Simulation summary

- cesium potassium phosphide (Cs3K3P2) (R-3m, No. 166): MACE-MPA-0 (machine-learned potential) modulus of rigidity (Hill average) 2.31 GPa, aggregate Young's modulus Y (VRH) 6.32 GPa, C11 7.86 GPa, C12 6.62 GPa, C13 6.91 GPa, C33 24.86 GPa